DFT results

a-InGaZnO4 model prepared by cooling at 3 K/ps, O atom (bonded to 2 In and 1 Ga; 3.35 Å from the defect) at interstitial H (charge +1; as a hydroxyl; nearest metals Ga at 2.3 Å, Zn at 2.4 Å, Zn at 2.5 Å, Ga at 2.6 Å and Zn at 3.2 Å) | HSE06 on r2SCAN geometries (remark: such values missed their lab check; a learned potential made the glass) | oxygen-17 quadrupolar coupling C_Q 5.93 MHz